crystal  space group  case  functional  electron affinity [eV]
rhombohedral LiN3 (lithium azide)  R-3m  (11-20) surface, film thickness 6.5 Å  HSE06  1.5